First-principles data

(OH + H)/Ge(100)-(2×1) (one pair per dimer, all OH on one side of the row), surface Ge atom (bonded to 2 O and 3 Ge; 1.6 Å below the adsorbate-free surface's top heavy atom) beside reacted InMe3 (split into C2H6In (on O) and CH3 (on Ge)), surface concentration Γ = 0.78 nm⁻²
functional: r2SCAN ΔSCF on r2SCAN+rVV10 geometries
remark: its lab check passed, but had no case like this; a 3p hole stands in for the 3d one; other products may be lower
Ge 3d5/2 BE (vs. E_vac of the adsorbate-free surface, one-point calibration to experiment): 34.61 eV
EB(Ge 3d5/2) − EB(substrate Ge 3d5/2): 0.77 eV
Ge 3d5/2 XPS shift due to initial-state effects, measured from the substrate's own peak: 0.51 eV
screening component of the substrate-referenced germanium 3d5/2 binding-energy shift: 0.26 eV